Simulation summary

HSE06 run on ZnS [F-43m], Sc migration by the vacancy mechanism, zinc-blende, on Zn's site, paired with a vacancy of Zn, charge -1 finished: migration barrier for 3D percolation = 1.40 eV, highest saddle-point energy for solute jumps = 0.48 eV
HSE06 run on ordered ferroelectric Hf0.5Zr0.5O2 [Pc], manganese diffusing interstitially, q=0, unpaired electrons: 1 (remark: If the spin changes on the way, to 3 unpaired electrons, the barrier in r2SCAN could be as low as 1.76 eV; If the spin changes on the way, to 3 unpaired electrons, the barrier in HSE06 could be as low as 1.50 eV) finished: migration energy (Em) parallel to [1 0 0] = 2.44 eV
r²SCAN run on α-quartz GeO2 [P3121], indium diffusing interstitially, q=+3 finished: migration energy (Em) parallel to [0 0 1] = 0.43 eV, Em (3D, upper bound) = 1.55 eV
r²SCAN run on SiGe [F-43m], Zn migration by the interstitial mechanism, ordered zinc-blende, charge 0 finished: migration barrier for 3D percolation = 1.04 eV
HSE06 run on β-Ga2O3 [C2/m], diffusion of gallium-site germanium via gallium vacancies, q=-2 finished: migration energy (Em) parallel to [0 1 0] = 3.00 eV, highest saddle-point energy for solute jumps = 3.00 eV
RPA+ on HSE06's orbitals run on bulk 2H-WS2, titanium diffusing interstitially, q=+1, unpaired electrons: 3 (remark: The program warned of gap_may_close; this method missed its lab check) finished: migration energy within the (0 0 1) plane = 0.92 eV
RPA+ on HSE06's orbitals run on corundum Al2O3, palladium diffusing interstitially, q=+2, unpaired electrons: 2 (remark: If the spin changes on the way, to 0 unpaired electrons, the barrier in r2SCAN could be as low as 2.42 eV; If the spin changes on the way, to 0 unpaired electrons, the barrier in HSE06 could be as low as 2.41 eV; this method missed its lab check) finished: migration energy Em for 3D transport = 3.18 eV
r²SCAN run on monoclinic HfO2 [P21/c], nickel diffusing interstitially, q=0 finished: migration barrier within the (1 0 0) plane = 1.83 eV, Em (3D, upper bound) = 3.07 eV
r2SCAN on a learned potential's paths run on Ta3AlC2 MAX phase, vacancy-mediated aluminum self-diffusion, path: the easiest finished: migration energy barrier = 0.66 eV
HSE06 run on fluorite-type CaF2 [Fm-3m], nitrogen diffusing interstitially, q=-1, unpaired electrons: 2 finished: migration barrier for 3D percolation = 0.59 eV
HSE06 run on monoclinic ZrO2 [P21/c], titanium diffusing interstitially, q=+2 (remark: If the spin changes on the way, to 2 unpaired electrons, the barrier in HSE06 could be as low as 2.35 eV) finished: migration energy (Em) parallel to [1 0 1] = 2.53 eV
HSE06 run on zircon-type ZrSiO4 [I41/amd], indium diffusing interstitially, q=+1 finished: migration energy (Em) parallel to [0 0 1] = 0.19 eV
CCSD(T) embedded in RPA+ run on rock-salt LiI, vacancy-mediated iodine self-diffusion, q=+1 finished: migration barrier for the shortest hop (4.26 Å) = 0.67 eV
HSE06 run on ZnO [P63mc], Ru migration by the interstitial mechanism, wurtzite, charge +3, unpaired electrons: 1 (remark: The search reached its limit of time before it had tried every likely hop, so a lower path is likelier than usual) finished: migration barrier for 3D percolation = 1.52 eV
r2SCAN+rVV10 on a learned potential's paths run on hexagonal GeSb4Te7, vacancy-mediated germanium self-diffusion, ion charge: 2, path: the easiest finished: migration energy barrier = 1.63 eV
RPA+ on r2SCAN's orbitals run on Y2O3, K migration by the interstitial mechanism, bixbyite, charge +1 (remark: this method missed its lab check) finished: migration energy Em for 3D transport = 1.67 eV
r²SCAN run on garnet Y3Al5O12 [Ia-3d], copper diffusing interstitially, q=+1 finished: migration barrier for 3D percolation = 0.41 eV
CCSD(T) embedded in RPA+ run on BN, Na migration by the interstitial mechanism, zinc-blende, charge +1 (remark: this method missed its lab check) finished: migration energy Em for 3D transport = 1.97 eV
r2SCAN+U on a learned potential's paths run on AgV4O10 [P1], vacancy-mediated silver self-diffusion, ion charge: 1, path: the easiest finished: migration energy barrier = 0.42 eV
HSE06 run on hexagonal La2O3 [P-3m1], bromine diffusing interstitially, q=-1 finished: migration barrier within the (0 0 1) plane = 0.93 eV
RPA+ on HSE06's orbitals run on bixbyite In2O3, vacancy-mediated oxygen self-diffusion, q=+2 (remark: not checked against measurements) finished: migration barrier for the shortest hop (2.81 Å) = 0.87 eV
r²SCAN run on zinc-blende ZnSe [F-43m], beryllium diffusing interstitially, q=+2 finished: migration barrier for 3D percolation = 1.04 eV
HSE06 run on InP, As migration by the vacancy mechanism, zinc-blende, on P's site, paired with a vacancy of P, charge +1 (remark: this method missed its lab check) finished: migration energy Em for 3D transport = 2.49 eV
r2SCAN+rVV10 on a learned potential's paths run on La5Bi3 [P63/mcm], vacancy-mediated lanthanum self-diffusion, path: the easiest finished: migration energy barrier = 0.97 eV
r2SCAN on a learned potential's paths run on Ti7TaC8 [Fm-3m], vacancy-mediated carbon self-diffusion, path: the easiest finished: migration energy barrier = 4.20 eV
r²SCAN run on diamond-cubic Si [Fd-3m], diffusion of silicon-site tin via silicon vacancies, q=-1, unpaired electrons: 1 finished: migration barrier for 3D percolation = 1.46 eV
r2SCAN on a learned potential's paths run on Heusler ScCu2In, copper diffusing interstitially, path: the easiest finished: migration energy barrier = 0.09 eV
HSE06 run on orthorhombic YF3 [Pnma], titanium diffusing interstitially, q=+2, unpaired electrons: 2 finished: migration energy (Em) parallel to [0 1 0] = 1.34 eV
HSE06 run on wurtzite GaN, diffusion of gallium-site tin via gallium vacancies, q=-2 (remark: this method missed its lab check) finished: migration energy within the (0 0 1) plane = 2.43 eV
r2SCAN on a learned potential's paths run on La3Si2O8Cl [C2/c], Cl migration by the interstitial mechanism, charge: -1, path: the easiest finished: migration energy barrier = 0.16 eV
RPA+ on r2SCAN's orbitals run on anatase TiO2, silver diffusing interstitially, q=+2, unpaired electrons: 1 (remark: this method missed its lab check) finished: migration energy Em for 3D transport = 1.05 eV
r²SCAN run on bulk 2H-MoS2 [P63/mmc], tantalum diffusing interstitially, q=0, unpaired electrons: 5 (remark: In r2SCAN a form with the displaced host atom further from the guest, or the host further rearranged, lies up to 0.6 eV below the lowest compact form; If the spin changes on the way, to 1 unpaired electrons, the barrier in r2SCAN could be as low as 1.76 eV; If the spin changes on the way, to 3 unpaired electrons, the barrier in r2SCAN could be as low as 1.78 eV) finished: migration barrier within the (0 0 1) plane = 2.37 eV, Em (3D, upper bound) = 3.39 eV